Calculated properties

Within r2SCAN on HSE06 geometries, the Cl_O–Mg_Zr complex in m-O₂Zr (charge -2, spin 1/2, on the O site with 3 Zr at a mean 2.09 Å, about C1 symmetry, nucleus: Zr with 7 O at 2.03 to 2.28 Å, 3.98 Å from the atom with the most spin) (remark: not checked against measurements) is found to have a ⁹¹Zr quadrupole coupling constant C_Q of -27.7 MHz.